Computed values

## Rh2Y2Ca (#127)
r²SCAN results
calcium electric field gradient (V_zz): 4.23 ×10²¹ V/m²
EFG asymmetry (Ca): 0.00
magnitude of e²qQ/h at the Ca site: 4.17 MHz
maximum calcium nuclear quadrupole resonance (NQR) frequency: 0.894 MHz
yttrium electric field gradient (V_zz): 4.54 ×10²¹ V/m²
EFG asymmetry (Y): 0.03

## Cu5ScY4 (#123)
r²SCAN results
scandium electric field gradient (V_zz): 1.92 ×10²¹ V/m²
EFG asymmetry (Sc): 0.00
magnitude of e²qQ/h at the Sc site: 10.2 MHz
maximum scandium nuclear quadrupole resonance (NQR) frequency: 2.19 MHz